Computed values

* CaAl2Se4 in Cccm: DD-r2SCANH with spin-orbit coupling calculated band gap 4.58 eV